Computed values

Q: What does r²SCAN+rVV10 give for CuB9N9I [#174]?
A: The net moment is 0.00 μB per atom.

Q: What does r2SCAN meta-GGA give for KFeO [I4/mmm]?
A: The net moment is 0.00 μB per atom.

Task: estimate the r²SCAN+U+rVV10 result for Mn(AsF6)F2 [#5].
Answer: net moment 0.00 μB per atom

Task: estimate the r2SCAN meta-GGA result for Mn3CuN [#123].
Answer: net moment 0.00 μB per atom

Task: estimate the r2SCAN meta-GGA result for PbGe2F10 [#2].
Answer: net moment 0.00 μB per atom

Q: What does r2SCAN meta-GGA give for Ti3Mo2S2 [#44] (remark: the magnetic order is undecided)?
A: The net moment is 0.09 μB per atom.

Q: What does r²SCAN+rVV10 give for MoTcBr7 [#8]?
A: The net moment is 0.00 μB per atom.

Q: What does r²SCAN+U give for Ac2NiCoO6 [#148]?
A: The net moment is 0.30 μB per atom.

Task: estimate the r2SCAN meta-GGA result for KNaSiF6 [#216].
Answer: net moment 0.00 μB per atom

Task: estimate the r2SCAN meta-GGA result for AlBO3 [#182].
Answer: net moment 0.00 μB per atom

Q: What does r2SCAN meta-GGA give for GdYFe4 [#166]?
A: The net moment is 0.06 μB per atom.

Task: estimate the r²SCAN+rVV10 result for CuHgSI [#33].
Answer: net moment 0.00 μB per atom

Task: estimate the r²SCAN+rVV10 result for KPbF3 [#161].
Answer: net moment 0.00 μB per atom

Q: What does r2SCAN meta-GGA give for Yb2Ni12P7 [#174]?
A: The net moment is 0.00 μB per atom.

Task: estimate the r²SCAN+rVV10 result for GaBr2 [#52].
Answer: net moment 0.00 μB per atom

Q: What does r2SCAN meta-GGA give for CaFe2O4-type NaAlSiO4?
A: The net moment is 0.00 μB per atom.

Task: estimate the DFT (PBE) result for TiNb [Pm-3m].
Answer: net moment 0.00 μB per atom

Q: What does r2SCAN meta-GGA give for NiV3S6 [#1] (remark: the magnetic order is undecided)?
A: The net moment is 0.30 μB per atom.

Q: What does r2SCAN meta-GGA give for MnFe2SiN4 [#31]?
A: The net moment is 0.00 μB per atom.

Task: estimate the DFT (PBE) result for CsV2Se4 [#2].
Answer: net moment 0.43 μB per atom

Task: estimate the r2SCAN meta-GGA result for GdPtCd [P-62m].
Answer: net moment 2.49 μB per atom

Q: What does r2SCAN meta-GGA give for NaYB2C6 [#187]?
A: The net moment is 0.00 μB per atom.

Q: What does r2SCAN meta-GGA give for Li3BaF5 [R3m]?
A: The net moment is 0.00 μB per atom.

Q: What does DFT (PBE) give for CoCrS2 [#166]?
A: The net moment is 0.00 μB per atom.